First-principles data

When a-Sn₀.₈Ga₀.₂O₁.₉ in contact with GaN is calculated with r2SCAN with hybrid band edges (remark: a learned potential made the glass; this method failed a lab check: barrier for electrons), the electron barrier is -1.122 eV. When RhTe (10-11) (P6₃/mmc) on a MgCN₂ (11-20) (R-3m) substrate is calculated with r2SCAN+rVV10, the shortest distance across is 2.18 Å and the interface dipole is 0.60 eV.